Relaxed structures from a DFT study of these cases:
- an O vacancy with added 2 H near the interface of SiO2 on the polar faces of 4H-SiC
- an O vacancy near the interface of SiO2 on the polar faces of 4H-SiC

They can include metastable forms and reference structures, such as a clean host or a free molecule. Learned potentials proposed many of the starting structures, and made any amorphous part.

A periodic cell (C91H10O62Si120), relaxed in r2SCAN:
283
Lattice="11.0972 0 0 -0.4268 11.089 0 -0.8096 0.6209 25.9901" pbc="T T T"
C 4.029 4.637 0.511
C 3.142 7.628 0.64
C 7.928 1.038 0.746
C 4.893 1.64 0.662
C 0.942 5.298 0.736
C 6.125 6.862 0.713
C 8.243 9.03 0.708
C 10.822 0.116 0.776
C 1.855 2.383 0.767
C 9.981 3.049 0.791
C 7.002 3.889 0.781
C 9.153 6.066 0.819
C 0.153 8.29 0.807
C 5.275 9.818 0.785
C 2.287 10.559 0.766
Si 3.592 2.903 1.246
Si 2.724 5.854 1.177
Si 5.707 5.128 1.3
Si 4.848 8.087 1.341
Si 7.003 10.321 1.28
Si 1.432 0.663 1.387
Si 6.564 2.175 1.352
Si 0.575 3.577 1.391
Si 8.707 4.317 1.395
Si -0.255 6.585 1.437
Si 7.824 7.321 1.355
Si 1.866 8.819 1.351
Si 9.954 9.5 1.382
Si 4.003 11.043 1.367
Si 9.602 1.365 1.504
C 2.726 5.844 3.13
C 6.569 2.151 3.239
C 3.594 2.9 3.17
C 5.703 5.111 3.199
C 7.852 7.319 3.237
C 4.854 8.074 3.223
C 1.88 8.806 3.237
C 7.009 10.312 3.197
C 4.01 11.036 3.245
C 1.445 0.669 3.266
C 9.577 1.388 3.337
C 0.593 3.608 3.268
C 8.711 4.356 3.266
C -0.245 6.572 3.291
C 9.975 9.521 3.262
Si 5.286 3.387 3.847
Si 2.316 4.127 3.827
Si 4.425 6.341 3.827
Si 6.569 8.571 3.841
Si 6.147 0.43 3.865
Si 3.161 1.179 3.861
Si 0.187 1.896 3.926
Si 8.274 2.633 3.894
Si 10.421 4.844 3.895
Si 7.414 5.595 3.857
Si 1.473 7.072 3.855
Si 9.559 7.804 3.891
Si 3.583 9.307 3.87
Si 0.595 10.027 3.884
Si 8.703 10.751 3.903
C 5.294 3.381 5.747
C 2.324 4.127 5.737
C 7.424 5.597 5.748
C 4.435 6.344 5.731
C 1.475 7.074 5.75
C 6.572 8.566 5.739
C 6.151 0.418 5.756
C 3.166 1.174 5.763
C 0.182 1.898 5.798
C 8.278 2.633 5.773
C 10.424 4.851 5.772
C 9.567 7.808 5.772
C 3.589 9.305 5.763
C 0.603 10.031 5.777
C 8.706 10.756 5.782
Si 1.464 0.67 6.407
Si 9.561 1.397 6.39
Si 6.568 2.139 6.381
Si 3.595 2.894 6.39
Si 0.622 3.63 6.385
Si 8.71 4.363 6.377
Si 5.712 5.112 6.364
Si 2.745 5.845 6.385
Si -0.234 6.58 6.375
Si 7.848 7.328 6.366
Si 4.867 8.068 6.374
Si 1.89 8.8 6.393
Si 9.993 9.533 6.402
Si 6.998 10.279 6.398
Si 4.019 11.028 6.393
C 5.714 5.114 8.246
C 7.851 7.335 8.241
C 1.467 0.674 8.295
C 9.564 1.395 8.262
C 6.569 2.13 8.263
C 3.6 2.889 8.288
C 0.631 3.632 8.263
C 8.719 4.361 8.253
C 2.746 5.845 8.282
C -0.225 6.585 8.251
C 4.874 8.067 8.267
C 1.894 8.8 8.282
C 9.999 9.539 8.286
C 7.002 10.283 8.289
C 4.022 11.025 8.289
Si 6.981 3.862 8.843
Si 9.151 6.118 8.833
Si 7.862 0.922 8.919
Si 4.871 1.656 8.942
Si 1.898 2.405 8.929
Si 10.027 3.11 8.856
Si 4.022 4.612 8.921
Si 1.041 5.35 8.916
Si 6.154 6.834 8.89
Si 3.177 7.569 8.919
Si 0.186 8.304 8.906
Si 8.285 9.05 8.908
Si 5.297 9.788 8.923
Si 2.32 10.527 8.919
Si -0.676 11.27 8.913
C 10.044 3.1 10.717
C 6.979 3.852 10.693
C 9.156 6.124 10.681
C 7.871 0.927 10.828
C 1.9 2.414 10.835
C 4.031 4.614 10.828
C 1.044 5.347 10.826
C 6.161 6.832 10.784
C 3.186 7.572 10.823
C 0.187 8.299 10.796
C 8.289 9.05 10.802
C 5.303 9.788 10.825
C 2.32 10.529 10.807
C -0.675 11.279 10.804
C 4.873 1.656 10.869
Si 8.726 4.359 11.112
Si 1.465 0.68 11.416
Si 5.765 5.096 11.395
Si -0.263 6.566 11.407
Si 7.875 7.303 11.394
Si 1.89 8.803 11.424
Si 10.008 9.547 11.403
Si 7.013 10.284 11.444
Si 9.58 1.431 11.458
Si 6.6 2.168 11.456
Si 3.594 2.906 11.505
Si 0.597 3.626 11.465
Si 2.758 5.849 11.462
Si 4.898 8.061 11.46
Si 4.017 11.003 11.48
C 8.736 4.344 12.836
C 1.474 0.682 13.272
C 5.813 5.083 13.274
C -0.286 6.539 13.31
C 7.898 7.275 13.29
C 1.879 8.801 13.299
C 10.015 9.564 13.272
C 7.017 10.286 13.331
C 9.581 1.46 13.435
C 6.617 2.18 13.388
C 0.562 3.631 13.42
C 2.781 5.864 13.368
C 4.923 8.053 13.392
C 4.02 10.986 13.398
C 3.581 2.925 13.466
Si 7.633 5.444 13.809
Si 8.352 2.885 13.892
Si 10.192 4.798 13.865
Si 4.554 6.302 13.926
Si 1.421 7.079 13.91
Si 9.594 7.821 13.854
Si 0.619 10.049 13.894
Si 8.727 10.786 13.93
Si 6.167 0.433 13.972
Si 3.163 1.151 13.964
Si 0.223 1.878 14.003
Si 5.346 3.415 13.967
Si 6.659 8.532 13.962
Si 3.57 9.218 14.013
Si 2.245 4.2 14.051
C 8.714 4.413 15.161
H 1.265 7.158 15.358
O 9.532 7.957 15.484
O 0.681 10.215 15.541
O 6.053 0.444 15.589
O 2.962 1.036 15.595
O 5.519 3.624 15.598
O 4.796 6.163 15.557
O 6.981 8.577 15.596
O 3.397 8.921 15.624
O 8.73 10.537 15.562
O 0.426 1.662 15.664
O 1.996 4.487 15.669
Si 8.479 9.024 16.123
Si 1.538 0.553 16.226
H 8.694 4.453 16.246
Si 5.193 4.912 16.525
H 10.389 1.734 17.135
Si 2.413 5.138 17.102
O 2.494 6.754 17.096
Si 3.19 8.225 17.082
Si 6.212 0.769 17.151
O 7.442 1.803 17.317
O 3.888 4.555 17.413
O 4.875 1.484 17.743
O 6.28 5.285 17.656
O 8.75 8.989 17.685
O 1.664 0.427 17.824
O 4.654 8.137 17.754
O 6.076 10.433 17.883
O 9.995 1.52 17.993
O 2.269 9.156 18.012
O 1.502 4.605 18.328
Si 8.589 2.171 18.397
O 8.728 3.795 18.504
Si 5.603 9.081 18.649
O 8.95 6.504 18.67
Si 8.43 8.021 18.928
Si 1.53 10.292 18.89
Si 4.549 2.233 19.149
O 6.826 8.135 19.124
O 2.992 2.637 19.302
Si 5.886 5.048 19.253
O 5.495 3.492 19.427
H 0.258 9.824 19.418
Si 8.705 5.103 19.462
Si 1.874 3.736 19.662
H 4.835 5.946 19.721
O 8.109 1.507 19.796
O 4.811 9.551 19.965
O 7.234 5.254 20.126
O 0.52 3.025 20.2
O 9.203 8.628 20.185
O 2.473 10.675 20.18
O 4.952 1.162 20.281
O 9.802 4.902 20.625
Si 4.03 10.769 20.665
O 2.406 4.71 20.876
Si 8.569 1.248 21.318
Si -0.53 3.634 21.289
O 9.049 11 21.424
Si 9.208 9.399 21.598
O 9.501 2.515 21.729
O 1.022 6.762 21.776
O 7.236 1.086 22.239
Si 1.623 5.3 22.175
O -0.435 9.031 22.243
O 4.492 10.677 22.218
H 8.089 8.865 22.372
O 0.389 4.259 22.492
Si 0.141 7.64 22.814
Si 5.561 11.551 23.081
O 9.939 6.733 23.21
O 2.506 5.545 23.511
O 5.145 1.547 23.89
O 8.78 4.446 24.111
O 1.103 7.915 24.091
O 4.053 3.704 24.227
O 9.735 2.033 24.324
O 5.051 5.988 24.324
O 3.903 8.182 24.282
O 6.642 8.243 24.312
O 2.357 10.119 24.341
O 6.144 10.653 24.278
O -0.037 11.229 24.348
O 2.557 1.598 24.389
O 8.682 10.384 24.365
Si 9.556 5.846 24.492
Si 3.642 5.185 24.613
Si 4.008 2.217 24.778
Si 5.284 7.51 24.839
Si 2.412 8.566 24.785
Si 7.28 9.675 24.847
Si 1.462 11.317 24.915
Si 9.607 11.636 24.909
Si 8.76 3.112 25.057
O 7.413 2.129 25.336
O -0.122 5.641 25.299
O 8.527 6.759 25.361
H 0.966 3.016 25.663
H 6.224 4.498 25.676
H -0.672 8.866 25.702
H 4.436 10.451 25.683

A periodic cell (C91H10O62Si120), relaxed in r2SCAN:
283
Lattice="11.0972 0 0 -0.4268 11.089 0 -0.8096 0.6209 25.9901" pbc="T T T"
C 4.045 4.621 0.514
C 3.158 7.612 0.64
C 7.943 1.022 0.749
C 4.907 1.625 0.668
C 0.958 5.282 0.738
C 6.141 6.846 0.715
C 8.261 9.014 0.712
C 10.837 0.1 0.777
C 1.87 2.368 0.771
C 9.997 3.034 0.791
C 7.018 3.873 0.783
C 9.169 6.049 0.821
C 0.17 8.274 0.809
C 5.29 9.802 0.79
C 2.302 10.543 0.769
Si 2.74 5.839 1.18
Si 3.607 2.888 1.252
Si 5.724 5.113 1.303
Si 4.864 8.072 1.344
Si 7.019 10.305 1.284
Si 1.447 0.647 1.391
Si 6.579 2.16 1.356
Si 0.59 3.562 1.394
Si 8.723 4.301 1.398
Si -0.238 6.569 1.44
Si 7.84 7.305 1.358
Si 1.882 8.803 1.354
Si 9.97 9.484 1.385
Si 4.018 11.027 1.372
Si 9.617 1.35 1.507
C 2.743 5.829 3.132
C 6.586 2.136 3.241
C 3.61 2.886 3.174
C 5.721 5.096 3.202
C 7.869 7.304 3.239
C 4.871 8.058 3.225
C 1.897 8.79 3.239
C 7.026 10.297 3.2
C 4.027 11.021 3.249
C 1.461 0.654 3.268
C 9.594 1.373 3.339
C 0.61 3.594 3.27
C 8.728 4.341 3.268
C -0.228 6.557 3.292
C 9.993 9.506 3.265
Si 2.333 4.112 3.83
Si 4.442 6.326 3.831
Si 6.586 8.556 3.844
Si 6.164 0.414 3.868
Si 3.178 1.164 3.865
Si 0.204 1.881 3.929
Si 8.291 2.618 3.897
Si 5.303 3.372 3.851
Si 10.438 4.829 3.898
Si 7.432 5.579 3.861
Si 1.491 7.057 3.858
Si 9.576 7.789 3.894
Si 3.6 9.292 3.873
Si 0.613 10.012 3.888
Si 8.72 10.736 3.906
C 5.313 3.367 5.749
C 2.342 4.112 5.74
C 4.454 6.329 5.733
C 6.591 8.552 5.742
C 6.17 0.404 5.759
C 3.184 1.16 5.766
C 0.201 1.884 5.801
C 8.296 2.618 5.776
C 10.443 4.836 5.775
C 7.442 5.582 5.751
C 1.494 7.06 5.752
C 9.585 7.794 5.774
C 3.607 9.29 5.766
C 0.622 10.016 5.78
C 8.725 10.741 5.784
Si 1.482 0.656 6.411
Si 9.58 1.382 6.394
Si 6.586 2.124 6.385
Si 3.613 2.88 6.394
Si 0.64 3.616 6.389
Si 8.728 4.348 6.38
Si 5.731 5.097 6.367
Si 2.764 5.831 6.389
Si -0.215 6.565 6.378
Si 7.866 7.314 6.369
Si 4.886 8.053 6.377
Si 1.908 8.785 6.396
Si 10.012 9.518 6.406
Si 7.016 10.264 6.402
Si 4.038 11.013 6.397
C 5.734 5.1 8.249
C 7.87 7.321 8.243
C 1.486 0.659 8.298
C 9.584 1.381 8.264
C 6.588 2.116 8.266
C 3.62 2.875 8.291
C 0.651 3.618 8.265
C 8.738 4.347 8.255
C 2.767 5.831 8.285
C -0.205 6.571 8.252
C 4.894 8.053 8.27
C 1.914 8.786 8.284
C 10.019 9.525 8.288
C 7.022 10.269 8.291
C 4.042 11.011 8.291
Si 7.001 3.847 8.846
Si 9.171 6.104 8.835
Si 7.882 0.908 8.923
Si 4.891 1.642 8.946
Si 1.918 2.391 8.933
Si 10.047 3.096 8.859
Si 4.042 4.598 8.926
Si 1.061 5.337 8.918
Si 6.173 6.819 8.893
Si 3.196 7.555 8.923
Si 0.206 8.291 8.91
Si 8.305 9.036 8.911
Si 5.317 9.774 8.927
Si 2.34 10.512 8.923
Si -0.656 11.256 8.917
C 10.065 3.087 10.718
C 6.999 3.839 10.696
C 9.177 6.11 10.683
C 7.892 0.913 10.831
C 1.921 2.401 10.837
C 4.051 4.599 10.832
C 1.066 5.335 10.826
C 6.182 6.817 10.787
C 3.206 7.559 10.827
C 0.208 8.286 10.799
C 8.31 9.036 10.804
C 5.324 9.774 10.828
C 2.342 10.515 10.809
C -0.654 11.265 10.806
C 4.894 1.642 10.873
Si 8.747 4.345 11.114
Si 1.488 0.665 11.42
Si 5.786 5.082 11.398
Si -0.242 6.552 11.409
Si 7.897 7.289 11.396
Si 1.911 8.791 11.43
Si 10.029 9.535 11.407
Si 7.035 10.271 11.447
Si 9.602 1.418 11.463
Si 6.622 2.154 11.46
Si 3.615 2.891 11.511
Si 0.618 3.614 11.466
Si 2.779 5.835 11.464
Si 4.92 8.047 11.462
Si 4.038 10.99 11.485
C 8.758 4.331 12.838
C 1.498 0.668 13.272
C 5.835 5.069 13.278
C -0.264 6.526 13.311
C 7.921 7.261 13.291
C 1.899 8.79 13.306
C 10.037 9.551 13.275
C 7.041 10.272 13.332
C 9.605 1.447 13.435
C 6.641 2.167 13.392
C 0.585 3.622 13.414
C 2.803 5.851 13.37
C 4.946 8.039 13.393
C 4.044 10.973 13.406
C 3.603 2.909 13.475
Si 7.656 5.429 13.812
Si 8.379 2.87 13.897
Si 10.215 4.785 13.866
Si 4.577 6.288 13.928
Si 1.442 7.067 13.912
Si 9.616 7.807 13.855
Si 0.638 10.042 13.903
Si 8.751 10.775 13.935
Si 6.193 0.419 13.974
Si 3.182 1.133 13.98
Si 0.248 1.871 14.005
Si 5.369 3.401 13.971
Si 2.267 4.185 14.05
Si 6.682 8.518 13.963
Si 3.593 9.205 14.014
C 8.738 4.399 15.162
H 1.286 7.143 15.36
O 9.554 7.937 15.486
O 6.094 0.429 15.594
O 2.981 1.005 15.611
O 0.469 1.684 15.644
O 5.546 3.611 15.605
O 4.821 6.15 15.561
O 7.001 8.557 15.598
O 3.428 8.905 15.625
O 0.684 10.215 15.551
O 8.747 10.516 15.565
O 2.027 4.477 15.669
Si 8.501 9.005 16.122
Si 1.527 0.565 16.228
H 8.723 4.433 16.247
Si 5.222 4.9 16.528
Si 2.442 5.13 17.098
O 2.509 6.746 17.102
Si 3.212 8.213 17.08
Si 6.287 0.738 17.152
O 7.579 1.702 17.307
O 3.917 4.554 17.421
O 6.314 5.262 17.662
O 8.769 8.963 17.686
O 1.659 0.434 17.838
O 4.978 1.502 17.75
O 4.669 8.113 17.765
O 6.106 10.398 17.887
O 2.292 9.159 17.997
O 10.048 1.442 18.128
O 1.533 4.59 18.326
Si 8.631 2.128 18.451
O 8.784 3.752 18.514
H -0.27 1.778 18.583
O 8.985 6.471 18.657
Si 5.628 9.05 18.655
Si 8.453 7.986 18.921
Si 1.555 10.285 18.884
O 6.849 8.096 19.123
Si 4.601 2.225 19.155
O 3.035 2.62 19.289
Si 5.925 5.044 19.262
H 0.288 9.81 19.424
O 5.517 3.498 19.461
Si 8.747 5.074 19.456
Si 1.925 3.725 19.651
H 4.887 5.957 19.73
O 8.018 1.542 19.843
O 4.843 9.531 19.972
O 7.282 5.232 20.127
O 0.556 2.991 20.163
O 9.225 8.582 20.184
O 2.502 10.663 20.174
O 4.98 1.145 20.285
O 9.848 4.872 20.618
Si 4.058 10.751 20.665
O 2.434 4.691 20.875
Si 8.558 1.228 21.328
Si -0.493 3.599 21.277
O 9.031 10.968 21.381
Si 9.213 9.371 21.587
O 9.55 2.467 21.705
O 1.033 6.737 21.775
Si 1.647 5.281 22.174
O -0.429 9.013 22.241
O 4.513 10.661 22.221
O 7.259 1.075 22.29
H 8.095 8.843 22.366
O 0.431 4.214 22.476
Si 0.154 7.623 22.811
Si 5.571 11.53 23.103
O 9.957 6.71 23.209
O 2.524 5.529 23.511
O 5.149 1.524 23.904
O 8.8 4.427 24.11
O 1.121 7.903 24.083
O 4.066 3.687 24.229
O 9.75 2.016 24.321
O 5.066 5.972 24.326
O 3.92 8.167 24.283
O 6.66 8.223 24.314
O 2.373 10.106 24.343
O 6.146 10.627 24.298
O -0.024 11.209 24.35
O 2.563 1.586 24.394
O 8.69 10.372 24.361
Si 9.572 5.829 24.495
Si 3.658 5.169 24.617
Si 4.015 2.202 24.787
Si 5.301 7.494 24.842
Si 2.428 8.552 24.785
Si 7.295 9.656 24.853
Si 1.475 11.301 24.918
Si 9.62 11.619 24.91
Si 8.776 3.094 25.059
O 7.429 2.111 25.338
O -0.105 5.628 25.299
O 8.542 6.74 25.362
H 0.982 3.001 25.666
H 6.241 4.482 25.678
H -0.656 8.851 25.704
H 4.45 10.436 25.688

A periodic cell (C91H10O62Si120, charge +4), relaxed in r2SCAN:
283
Lattice="11.0972 0 0 -0.4268 11.089 0 -0.8096 0.6209 25.9901" pbc="T T T"
C 4.044 4.64 0.494
C 4.905 1.642 0.64
C 3.175 7.629 0.646
C 7.954 1.035 0.716
C 0.957 5.296 0.709
C 6.157 6.859 0.692
C 8.278 9.016 0.709
C 2.301 10.554 0.744
C 10.846 0.102 0.754
C 1.873 2.382 0.75
C 10.003 3.046 0.769
C 7.02 3.884 0.76
C 9.172 6.052 0.81
C 0.179 8.282 0.801
C 5.293 9.815 0.779
Si 3.607 2.908 1.233
Si 2.745 5.857 1.169
Si 6.578 2.172 1.329
Si 5.726 5.129 1.282
Si 4.88 8.086 1.34
Si 1.889 8.817 1.347
Si 7.024 10.318 1.262
Si 1.45 0.663 1.374
Si 0.59 3.575 1.378
Si 8.721 4.306 1.387
Si -0.236 6.586 1.435
Si 7.844 7.32 1.359
Si 9.976 9.494 1.383
Si 4.02 11.045 1.352
Si 9.622 1.363 1.488
C 2.743 5.84 3.119
C 6.59 2.144 3.218
C 3.612 2.898 3.157
C 5.724 5.106 3.184
C 7.874 7.313 3.234
C 4.879 8.069 3.218
C 1.901 8.804 3.23
C 7.032 10.307 3.183
C 4.028 11.034 3.23
C 1.464 0.666 3.252
C 9.599 1.384 3.321
C 0.612 3.607 3.254
C 8.729 4.349 3.257
C -0.226 6.566 3.281
C 9.999 9.518 3.258
Si 5.302 3.385 3.834
Si 2.332 4.127 3.819
Si 4.443 6.339 3.82
Si 6.587 8.572 3.838
Si 6.163 0.427 3.854
Si 3.178 1.18 3.852
Si 0.204 1.895 3.916
Si 8.29 2.629 3.885
Si 10.436 4.841 3.889
Si 7.43 5.59 3.853
Si 1.492 7.074 3.85
Si 9.576 7.806 3.89
Si 3.602 9.308 3.863
Si 0.615 10.028 3.881
Si 8.72 10.751 3.896
C 6.171 0.413 5.746
C 5.314 3.376 5.734
C 2.343 4.123 5.729
C 7.444 5.592 5.742
C 4.455 6.339 5.722
C 1.495 7.072 5.742
C 6.594 8.563 5.733
C 3.184 1.17 5.753
C 0.202 1.895 5.79
C 8.297 2.627 5.765
C 10.443 4.847 5.766
C 9.588 7.805 5.768
C 3.61 9.301 5.755
C 0.624 10.029 5.772
C 8.727 10.752 5.775
Si 1.486 0.665 6.404
Si 9.583 1.392 6.388
Si 6.59 2.131 6.377
Si 3.616 2.887 6.384
Si 0.642 3.624 6.382
Si 8.731 4.355 6.374
Si 5.735 5.103 6.359
Si 2.767 5.838 6.381
Si -0.21 6.574 6.374
Si 7.872 7.322 6.365
Si 4.89 8.061 6.37
Si 1.912 8.794 6.39
Si 10.017 9.528 6.402
Si 7.022 10.274 6.396
Si 4.041 11.022 6.389
C 5.731 5.111 8.24
C -0.207 6.585 8.248
C 7.869 7.336 8.238
C 1.482 0.674 8.291
C 9.58 1.394 8.262
C 6.585 2.127 8.259
C 3.617 2.889 8.281
C 0.648 3.632 8.26
C 8.734 4.359 8.251
C 2.763 5.845 8.275
C 4.892 8.065 8.262
C 1.911 8.8 8.278
C 10.015 9.538 8.286
C 7.02 10.282 8.285
C 4.038 11.024 8.284
Si 7 3.853 8.845
Si 9.173 6.114 8.835
Si 7.88 0.916 8.924
Si 4.89 1.653 8.942
Si 1.917 2.401 8.929
Si 10.047 3.106 8.861
Si 4.043 4.609 8.919
Si 1.062 5.347 8.917
Si 6.176 6.827 8.888
Si 3.197 7.566 8.917
Si 0.208 8.301 8.912
Si 8.305 9.046 8.914
Si 5.319 9.784 8.921
Si 2.338 10.523 8.918
Si -0.656 11.266 8.917
C 10.061 3.098 10.723
C 6.992 3.847 10.697
C 9.174 6.124 10.683
C 7.883 0.926 10.835
C 1.914 2.417 10.833
C 4.047 4.618 10.821
C 1.061 5.35 10.822
C 6.183 6.827 10.777
C 3.202 7.575 10.817
C 0.202 8.302 10.802
C 8.303 9.051 10.811
C 5.32 9.79 10.819
C 2.332 10.531 10.804
C -0.663 11.28 10.806
C 4.886 1.659 10.868
Si 8.734 4.365 11.118
Si 1.474 0.685 11.418
Si 5.778 5.099 11.398
Si -0.249 6.569 11.417
Si 7.89 7.305 11.401
Si 4.918 8.062 11.445
Si 1.905 8.809 11.431
Si 10.019 9.552 11.418
Si 9.587 1.432 11.468
Si 6.607 2.166 11.472
Si 3.605 2.917 11.504
Si 0.611 3.636 11.471
Si 2.77 5.856 11.457
Si 7.021 10.288 11.458
Si 4.028 11.008 11.471
C 8.753 4.338 12.842
C 1.481 0.689 13.275
C 5.83 5.081 13.28
C -0.266 6.54 13.321
C 7.921 7.271 13.296
C 1.901 8.807 13.313
C 10.032 9.565 13.29
C 9.586 1.456 13.44
C 6.623 2.172 13.422
C 0.578 3.642 13.423
C 2.797 5.872 13.356
C 4.955 8.049 13.358
C 7.024 10.286 13.357
C 4.027 10.986 13.385
C 3.591 2.937 13.46
Si 7.647 5.444 13.818
Si 3.174 1.164 13.938
Si 8.361 2.885 13.904
Si 10.204 4.803 13.876
Si 4.564 6.311 13.906
Si 1.441 7.083 13.918
Si 9.613 7.819 13.87
Si 0.636 10.056 13.907
Si 6.154 0.424 13.988
Si 0.22 1.896 13.988
Si 5.349 3.421 13.977
Si 6.677 8.522 13.968
Si 3.61 9.209 13.983
Si 8.737 10.782 13.953
Si 2.258 4.221 14.058
C 8.726 4.415 15.17
H 1.308 7.167 15.37
O 4.783 6.2 15.545
O 9.553 7.949 15.504
O 5.915 0.39 15.625
O 2.973 1.077 15.577
O 5.484 3.634 15.615
O 6.994 8.554 15.609
O 3.57 8.86 15.595
O 0.705 10.248 15.562
O 8.73 10.52 15.591
O 0.394 1.699 15.659
O 2.019 4.56 15.675
Si 8.489 9.002 16.139
Si 1.523 0.622 16.172
H 8.709 4.46 16.255
Si 5.193 4.953 16.507
H 10.116 1.593 17.027
Si 2.423 5.213 17.113
Si 3.369 8.212 17.06
Si 6.052 0.534 17.196
O 2.481 6.853 17.18
O 3.899 4.64 17.43
O 7.022 1.754 17.535
O 6.297 5.341 17.623
O 8.752 8.917 17.724
O 1.76 0.582 17.788
O 9.659 1.298 17.826
O 4.761 7.965 17.861
O 2.7 9.46 17.882
O 6.101 10.244 17.861
O 4.501 0.915 18.021
O 1.535 4.608 18.328
Si 8.377 2.063 18.404
O 8.653 3.666 18.46
Si 2.586 10.927 18.463
O 8.959 6.362 18.649
Si 5.68 8.946 18.75
Si 8.476 7.876 18.904
O 5.557 3.383 19.14
Si 5.874 4.984 19.181
Si 4.569 2.172 19.299
O 6.934 8.082 19.299
O 3.044 2.634 19.415
Si 8.663 4.955 19.437
Si 1.895 3.761 19.669
H 4.791 5.774 19.75
O 8.047 1.45 19.856
O 4.927 9.56 20.03
O 7.2 5.139 20.098
O 2.724 10.887 20.075
O 0.561 3.005 20.182
O 9.455 8.353 20.206
O 5.181 1.233 20.445
H 10.087 7.636 20.388
O 9.764 4.794 20.598
Si -0.769 10.123 20.633
Si 4.234 10.809 20.767
O 2.405 4.76 20.864
Si 8.605 1.164 21.334
Si -0.503 3.572 21.28
O 9.022 10.848 21.315
O 9.602 2.388 21.716
O 0.961 6.786 21.763
Si 1.616 5.319 22.167
O 7.346 1.026 22.341
O -0.257 9.152 22.31
O 4.589 10.655 22.315
O 0.389 4.267 22.466
Si 0.176 7.631 22.892
H -0.214 9.843 23.02
O 9.914 6.819 23.223
Si 5.641 11.569 23.184
O 2.499 5.602 23.489
O 5.183 1.597 23.888
O 8.825 4.436 24.072
O 1.125 7.897 24.149
O 3.981 3.708 24.18
O 9.787 2.018 24.314
O 5.062 5.98 24.303
O 3.935 8.181 24.27
O 6.67 8.251 24.264
O 2.359 10.097 24.307
O 8.707 10.353 24.325
O -0.026 11.143 24.285
O 2.567 1.571 24.354
O 6.167 10.679 24.401
Si 9.545 5.854 24.477
Si 3.64 5.2 24.588
Si 4.004 2.229 24.757
Si 5.322 7.502 24.812
Si 2.462 8.561 24.805
Si 7.316 9.653 24.853
Si 1.483 11.299 24.899
Si 9.616 11.609 24.891
Si 8.8 3.105 25.033
O 7.456 2.114 25.313
O -0.126 5.68 25.278
O 8.503 6.736 25.359
H 0.983 3.017 25.645
H 6.249 4.496 25.654
H -0.656 8.855 25.698
H 4.451 10.438 25.677
